First-principles data

## tetragonal Sc₂ZnGa intermetallic (space group P4/mmm)
r2SCAN results
rigidity modulus: 51.0 GPa
elastic modulus (E): 127 GPa
Poisson's coefficient ν: 0.25
crystallographic density Dx: 5.05 g/cm³
bulk modulus: 84.2 GPa
AU: 1.8

## Hf2Zn (space group I4/mmm)
r2SCAN results
rigidity modulus: 65.3 GPa
elastic modulus (E): 165 GPa
Poisson's coefficient ν: 0.27
crystallographic density Dx: 12 g/cm³
bulk modulus: 118 GPa
AU: 1.4

## monoclinic NaSbP₂S₆ (space group P2₁)
r2SCAN results
rigidity modulus: 9.7 GPa
elastic modulus (E): 24.4 GPa
Poisson's coefficient ν: 0.25
crystallographic density Dx: 2.79 g/cm³
bulk modulus: 16.4 GPa
AU: 0.66

## trigonal HfTa₃C₂As₂ (space group P3m1)
r2SCAN results
rigidity modulus: 140 GPa
elastic modulus (E): 346 GPa
Poisson's coefficient ν: 0.24
crystallographic density Dx: 12.8 g/cm³
bulk modulus: 219 GPa
AU: 0.27

## tetragonal K₂Na(NH₂)₃ (space group P4₂/m)
r2SCAN results
rigidity modulus: 9.6 GPa
elastic modulus (E): 24.5 GPa
Poisson's coefficient ν: 0.27
crystallographic density Dx: 1.65 g/cm³
bulk modulus: 17.9 GPa
AU: 0.09

## tetragonal In₂AsSe (space group P4/mmm)
r2SCAN results
rigidity modulus: 38.4 GPa
elastic modulus (E): 96.9 GPa
Poisson's coefficient ν: 0.26
crystallographic density Dx: 6.71 g/cm³
bulk modulus: 67.2 GPa
AU: 0.16

## cubic barium osmium oxide (Ba₂OsO₆) (space group Fm-3m)
r2SCAN results
rigidity modulus: 26.3 GPa
elastic modulus (E): 69.4 GPa
Poisson's coefficient ν: 0.32
crystallographic density Dx: 6.73 g/cm³
bulk modulus: 64.0 GPa
AU: 0.07

## CsAlCl4 (space group Pnma)
r2SCAN+rVV10 results
rigidity modulus: 5.0 GPa
elastic modulus (E): 13.3 GPa
Poisson's coefficient ν: 0.34
crystallographic density Dx: 2.69 g/cm³
bulk modulus: 13.4 GPa
AU: 0.95

## K2Co(H2P2O7)2·2H2O (space group P-1)
r2SCAN+U results
rigidity modulus: 13.6 GPa
elastic modulus (E): 34.7 GPa
Poisson's coefficient ν: 0.27
crystallographic density Dx: 2.44 g/cm³
bulk modulus: 23.6 GPa
AU: 1.9

## orthorhombic lanthanum iridium silicide (LaIr₂Si) (space group Cmcm)
r2SCAN results
rigidity modulus: 68.5 GPa
elastic modulus (E): 181 GPa
Poisson's coefficient ν: 0.32
crystallographic density Dx: 12.1 g/cm³
bulk modulus: 169 GPa
AU: 0.18

## monoclinic calcium vanadium fluoride (CaVF₅) (space group C2/c)
r2SCAN+U results
rigidity modulus: 33.0 GPa
elastic modulus (E): 87.3 GPa
Poisson's coefficient ν: 0.32
crystallographic density Dx: 3.04 g/cm³
bulk modulus: 80.8 GPa
AU: 4.9

## rhombohedral ScRh₄Zn₃ intermetallic (space group R-3m)
r2SCAN results
rigidity modulus: 73.6 GPa
elastic modulus (E): 194 GPa
Poisson's coefficient ν: 0.32
crystallographic density Dx: 9.68 g/cm³
bulk modulus: 181 GPa
AU: 0.41